{"formula": "first intermediate in the aqueous cleavage of the Ge-O bond of GeF3-OSi(OH)3 (a cluster model of a silicate of Ge) by HF with H3O⁺", "case": "3 further explicit waters, etchant at 1 mol/L, its parts already together, associative path; at this point: adduct", "xc": "B3LYP-D4/C-PCM", "Ge-O distance (bond to the leaving group) [Å]": 1.772}